With DFT-PBEsol, we obtain for the (010) surface of Sc3In2N5 (Immm) (9.1 Å film) a surface energy σ of 1.09 J m-2. With Stillinger-Weber (force field), we obtain for Hg2ZnSeTe2 (Imm2) a lowest optical-branch frequency at the BZ center (negative for an imaginary mode) of 47.40 1/cm. Calculations on ZrSiC2 (#160) with PET-OMat-S (machine-learned potential) yield an E_f of -0.01 eV per atom. With DFT-PBEsol, we obtain for Zn-site Ag in Sr2ZnN2 (#139) (1 in every 5 substituted) (remark: doubtful) a total spin moment per cell of 0.324 μ_B and a largest local spin magnetic moment μ_spin of 0.075 μ_B. With HSE06@PBE, we obtain for a nanosheet of Ge2CO2 (#119) (2-layer) an ionization potential (IP) of 8.47 eV. With DFT-PBE, we obtain for the (100) surface of rutile vanadium dioxide (t_film = 11.5 Å) a surface energy σ of 0.45 J m-2. Calculations on the (11-20) surface of K2PtC2 (P-3m1) (5.2 Å film) with HSE06@PBE yield a conduction band minimum below the vacuum level of 0.62 eV. Calculations on chalcopyrite copper aluminum disulfide with DFT-PBE yield a calculated E_gap of 1.62 eV. As measured, it has a band gap of 3.49 eV (chalcopyrite, 300 K, direct, electroreflectance). Calculations on Cu2NI (#119) with PET-OMAD-S (machine-learned potential) yield an E_f of 0.30 eV per atom. Calculations on a nanosheet of bismuth bromide with HSE06@PBE yield an ionization potential (IP) of 7.77 eV. With MACE-MPA-0 (machine-learned potential), we obtain for the (010) surface of HfWO4 (#65) (t_film = 3.5 Å) a surface energy σ of 1.38 J m-2. Calculations on ditantalum silicide (#140) with DFT-r2SCAN yield a density of states within about 0.4 eV of the Fermi energy of 0.542 states/eV per atom. With HSE06@PBE, we obtain for the (11-20) surface of alpha-germanium telluride (t_film = 12.7 Å) an ionization potential (IP) of 4.99 eV. With DFT-PBE, we obtain for S-site I in NbWSSe3 (#156) (1 in every 4 substituted) (remark: doubtful: it includes the strain energy of another functional's geometry) a substitutional energy of 1.41 eV. Calculations on a neutral N monovacancy (site 6 of 6) in In2AlN3 (#156) (relative to the pure elements, supercell of 48 atoms) with optB88-vdW (remark: doubtful: it includes the strain energy of another functional's geometry) yield an energy of formation of 3.50 eV. With DFT-PBEsol, we obtain for ordered In0.5Al0.5N (#156) an a of 3.312 angstrom and a lattice constant c of 10.84 angstrom.